DFT results

tetragonal GeAs was studied in WC, where its cell volume per atom equals 20 Å^3/atom.